Calculated properties

solution-phase reaction H3PO4 + Zr(OH)3(OZrF(OH)2) → ZrF(OH)2(OP(O)(OH)2) + Zr(OH)4 (solvent: water), 1 molar in pure water, molecules treated as undissociated, explicit solvent omitted
functional: ωB97M-V/C-PCM//B3LYP-D4
remark: checked against only a few measurements
G(products) − G(reactants) at 25 °C: -1.6 kJ/mol

solution-phase reaction H2O + Hf(OH)3(NHHfF3) → Hf(OH)3(NH2) + HfF3(OH) (solvent: water), 1 molar in pure water, molecules treated as undissociated, explicit solvent omitted
functional: r²SCAN-D4/SMD//B3LYP-D4
remark: checked against only a few measurements
G(products) − G(reactants) at 25 °C: -57.2 kJ/mol